HSE06 predicts that tetragonal V2BiScO8 (space group I-4m2) (remark: doubtful: it includes the strain energy of another functional's geometry) has a formation energy referenced to the I41/amd phases of BiVO4 and ScVO4 of 35.65 meV atom⁻¹.